Simulation summary

harmonic transition-state theory on rev-vdW-DF2 run on (CH3)2NNH2* dissociation into N(CH3)2* and NH2* on Mo(110) with 2.7 preadsorbed CH2CHCH2 per nm², slab area 1.12 × 10⁻¹⁴ cm² per cell (remark: this method missed its lab check on clean surfaces' barriers; the layer rearranges into a higher form than its reference, and a lower one may exist; may be too fast, as any rise to the separated fragments isn't counted) finished: log10(kf/s⁻¹) at 200 °C = 9.3, log10(kf/s⁻¹) at 300 °C = 9.9, log10(kf/s⁻¹) at 400 °C = 10.3
harmonic transition-state theory on optB88-vdW//rev-vdW-DF2 run on reaction Ir(acac)(CO)2* → Ir(acac)(CO)* + CO* on Ir(211) precovered with 6.6 CH3 per nm², 1.82 nm² cell, acac: acetylacetonate (remark: the same calculation in rev-vdW-DF2 missed its lab check on clean surfaces' barriers; may be too fast, as any rise to the separated fragments isn't counted) finished: log10(kf/s⁻¹) at 200 °C = 12.0, log10(kf/s⁻¹) at 300 °C = 12.1, log10(kf/s⁻¹) at 400 °C = 12.2, log₁₀ of the reaction probability per gas-surface collision at 300 °C, without blocking by the layer = 0.0
harmonic transition-state theory on optB88-vdW//rev-vdW-DF2 run on elementary step Ru(acac)3* → Ru(acac)2* + acac* on Ru(10-15) with 1.2 acac nm⁻² preadsorbed, 1.69 nm² cell, acac: acetylacetonate (remark: the same calculation in rev-vdW-DF2 missed its lab check on clean surfaces' barriers; the barrier may be far too high, as the path may not begin at the reactant's lowest pose; may be too fast, as any rise to the separated fragments isn't counted) finished: log10(kf/s⁻¹) at 200 °C = 8.8, log10(kf/s⁻¹) at 300 °C = 9.7, log10(kf/s⁻¹) at 400 °C = 10.3, log₁₀ of the reaction probability per gas-surface collision at 300 °C, without blocking by the layer = 0.0
harmonic transition-state theory on r²SCAN+rVV10//rev-vdW-DF2 run on the reaction RhCl(PF3)2* → Rh(PF3)2* + Cl* on Rh(211) precovered with 5.6 Cl per nm², 1.78 nm² cell (remark: the same calculation in rev-vdW-DF2 missed its lab check on clean surfaces' barriers; a bond is so stretched that an adsorbate may be little more than its pieces; an adsorbed state may be short-lived; it may split as it lands; the saddle has no imaginary mode on a rigid slab; the slab's lower magnetic state isn't used; may be too fast, as any rise to the separated fragments isn't counted) finished: log10(kf/s⁻¹) at 200 °C = 8.8, log10(kf/s⁻¹) at 300 °C = 9.4, log10(kf/s⁻¹) at 400 °C = 9.9